Relaxed structures from a DFT study of a kink in the step along [011] on the (100) surface of Rh (Fm-3m); unreconstructed, from the vicinal (11 -2 1) surface with kinks 8.0 Å apart and terraces 9.8 Å wide

They can include metastable forms, forms that only their symmetry keeps from distorting, and reference structures, such as a clean host or a free molecule. Many lattices were held, and may come from another functional.

A slab (23 Rh atoms), relaxed in PBEsol:
23
Lattice="2.6686 0 0 1.3343 9.5289 0 0 0 23.6" pbc="T T F"
Rh 2.669 9.37 6.13
Rh 1.334 2.427 6.612
Rh 1.334 5.026 7.108
Rh 1.334 7.645 7.53
Rh 2.669 0.763 8.137
Rh 2.669 3.391 8.64
Rh 2.669 6.001 9.127
Rh 2.669 8.596 9.683
Rh 1.334 1.699 10.217
Rh 1.334 4.297 10.751
Rh 1.334 6.903 11.248
Rh 0 0 11.8
Rh 2.669 2.626 12.352
Rh 2.669 5.232 12.849
Rh 2.669 7.83 13.383
Rh 1.334 0.933 13.917
Rh 1.334 3.528 14.473
Rh 1.334 6.138 14.96
Rh 1.334 8.766 15.463
Rh 2.669 1.883 16.07
Rh 2.669 4.503 16.492
Rh 2.669 7.102 16.988
Rh 1.334 0.159 17.47

A slab (73 Rh atoms), relaxed in PBEsol:
73
Lattice="8.4389 0 0 1.6878 9.4727 0 0 0 24.1" pbc="T T F"
Rh 5.026 8.157 6.162
Rh 2.538 8.972 6.316
Rh 6.785 0.312 6.459
Rh 4.228 1.115 6.614
Rh 1.694 1.952 6.772
Rh 7.604 2.775 6.926
Rh 5.069 3.584 7.083
Rh 2.524 4.415 7.245
Rh 8.424 5.244 7.405
Rh 5.897 6.092 7.515
Rh 3.353 6.894 7.644
Rh 9.268 7.721 7.816
Rh 6.781 8.552 7.991
Rh 4.228 9.408 8.223
Rh 8.435 0.769 8.389
Rh 5.915 1.591 8.541
Rh 3.386 2.43 8.709
Rh 0.845 3.257 8.865
Rh 6.748 4.082 9.013
Rh 4.22 4.903 9.166
Rh 1.684 5.728 9.332
Rh 7.586 6.551 9.508
Rh 5.058 7.373 9.682
Rh 2.522 8.199 9.854
Rh 8.429 9.021 10.031
Rh 4.223 0.389 10.206
Rh 1.696 1.216 10.371
Rh 7.61 2.033 10.551
Rh 5.082 2.861 10.711
Rh 2.541 3.69 10.876
Rh 8.431 4.508 11.046
Rh 5.896 5.334 11.201
Rh 3.363 6.159 11.359
Rh 9.271 6.982 11.52
Rh 6.736 7.815 11.702
Rh 4.207 8.642 11.866
Rh 0 0 12.05
Rh 5.92 0.831 12.234
Rh 3.391 1.657 12.398
Rh 0.855 2.49 12.58
Rh 6.764 3.313 12.741
Rh 4.231 4.139 12.899
Rh 1.695 4.964 13.054
Rh 7.586 5.782 13.224
Rh 5.045 6.612 13.389
Rh 2.516 7.44 13.549
Rh 8.431 8.256 13.729
Rh 5.903 9.084 13.894
Rh 1.698 0.451 14.069
Rh 7.605 1.274 14.246
Rh 5.069 2.1 14.418
Rh 2.541 2.922 14.592
Rh 8.443 3.744 14.768
Rh 5.907 4.569 14.934
Rh 3.379 5.391 15.087
Rh 9.282 6.216 15.235
Rh 6.741 7.043 15.391
Rh 4.212 7.881 15.559
Rh 1.691 8.703 15.711
Rh 5.899 0.065 15.877
Rh 3.345 0.921 16.109
Rh 0.859 1.752 16.284
Rh 6.774 2.579 16.456
Rh 4.23 3.38 16.585
Rh 1.702 4.229 16.695
Rh 7.603 5.058 16.855
Rh 5.058 5.888 17.017
Rh 2.522 6.698 17.174
Rh 8.432 7.521 17.328
Rh 5.898 8.358 17.486
Rh 3.342 9.161 17.641
Rh 7.589 0.501 17.784
Rh 5.1 1.316 17.938

A slab (18 Rh atoms), relaxed in PBEsol:
18
Lattice="2.6686 0 0 1.3343 9.5289 0 0 0 21" pbc="T T F"
Rh 1.334 6.359 6.146
Rh 1.334 8.958 6.629
Rh 2.669 2.05 7.145
Rh 2.669 4.647 7.551
Rh 2.669 7.3 8.145
Rh 1.334 0.408 8.645
Rh 1.334 3.019 9.179
Rh 1.334 5.614 9.7
Rh 1.334 8.237 10.221
Rh 2.669 1.291 10.779
Rh 2.669 3.915 11.3
Rh 2.669 6.51 11.821
Rh 2.669 9.121 12.355
Rh 1.334 2.229 12.855
Rh 1.334 4.882 13.449
Rh 1.334 7.479 13.855
Rh 2.669 0.57 14.371
Rh 2.669 3.17 14.854

A slab (55 Rh atoms), relaxed in PBEsol:
55
Lattice="8.4389 0 0 1.6878 9.4727 0 0 0 21.1" pbc="T T F"
Rh 5.871 6.104 6.168
Rh 3.379 6.923 6.322
Rh 9.317 7.749 6.462
Rh 6.75 8.563 6.624
Rh 4.217 9.398 6.792
Rh 8.446 0.757 6.942
Rh 5.905 1.563 7.104
Rh 3.371 2.387 7.275
Rh 0.837 3.215 7.431
Rh 6.747 4.059 7.538
Rh 4.204 4.859 7.653
Rh 1.676 5.691 7.819
Rh 7.626 6.523 7.985
Rh 5.073 7.379 8.217
Rh 2.524 8.215 8.387
Rh 8.438 9.038 8.529
Rh 4.22 0.405 8.722
Rh 1.676 1.236 8.888
Rh 7.582 2.065 9.038
Rh 5.065 2.887 9.209
Rh 2.537 3.713 9.366
Rh 8.443 4.53 9.528
Rh 5.916 5.345 9.696
Rh 3.381 6.166 9.863
Rh 9.285 6.992 10.026
Rh 6.753 7.822 10.203
Rh 4.212 8.653 10.372
Rh 0 0 10.55
Rh 5.915 0.819 10.728
Rh 3.374 1.651 10.897
Rh 0.842 2.481 11.074
Rh 6.746 3.306 11.237
Rh 4.211 4.128 11.404
Rh 1.683 4.942 11.572
Rh 7.589 5.76 11.734
Rh 5.062 6.586 11.891
Rh 2.545 7.408 12.062
Rh 8.451 8.236 12.212
Rh 5.907 9.067 12.378
Rh 1.688 0.435 12.571
Rh 7.603 1.257 12.713
Rh 5.054 2.094 12.883
Rh 2.501 2.95 13.115
Rh 8.45 3.782 13.281
Rh 5.923 4.614 13.447
Rh 3.38 5.413 13.562
Rh 9.29 6.258 13.669
Rh 6.756 7.086 13.825
Rh 4.222 7.91 13.996
Rh 1.681 8.716 14.158
Rh 5.91 0.075 14.308
Rh 3.377 0.91 14.476
Rh 0.81 1.723 14.638
Rh 6.747 2.549 14.778
Rh 4.256 3.368 14.932
